First-principles data

BCl₃ on clean β-Ga₂O₃(010), coverage 0.73 per nm², intact by RPBE-D3//r2SCAN+rVV10 (remark: not checked against measurements; the surface is metastable, as it has a lower form; at best metastable, as a reacted form is lower in r2SCAN+rVV10) -> adsorption energy (negative if bound) -1.67 eV
gaseous pyrimidine by ωB97X-D3(BJ) -> zero-point energy 2.118 eV
pristine Co(0001), ordered monolayer of the phosphonic acid C11H23O3P (R-PO(OH)2 → RPO3H* + ½ H2, R = undec-10-enyl), 3.81 molecules per nm², 1 per cell by optB88-vdW on rev-vdW-DF2 geometries (remark: this kind of calculation missed its lab check; such changes were mostly too negative; noisy by about 0.05 eV) -> change in work function on coating -1.25 eV
amorphous HfO2 on amorphous In3GaZn2O8, O atom (bonded to 3 Hf at 2.00 to 2.21 Å; 0.3 Å from the defect's centre; 4.3 Å into the amorphous HfO2 from the interface) at an O vacancy (charge +2; 4.4 Å into the amorphous HfO2 from the interface) in a stack by HSE06 ΔSCF (remark: atoms' shifts narrowly missed their lab check; one small model of the interface; includes a wider rearrangement of the stack; atoms move off their sites; the defect has rebonded away from its first site; includes this model's interface dipole) -> core-level O 1s binding-energy shift (relative to the mean line inside the amorphous In3GaZn2O8 without the defect) 0.37 eV